DFT results

Crystal; Space group; experiment; Functional; Remark; Result
ilmenite-type AsLiO3; -; "a = 4.808, c = 14.21 Å (trigonal); AsLiO3 (C2/c): density = 3.66 g/cm³ (single crystal, pycnometry)"; PBEsol; -; "a 4.846 Å; c lattice constant 14.22 Å; ρ 4.473 g cm⁻³; average nearest-neighbour interatomic distance 1.871 Å"
Ge3Si11; R3m; -; revTPSS; doubtful: the gap is so narrow that the bands may be inverted; hole eff. mass (directional harmonic avg.) 0.202 m0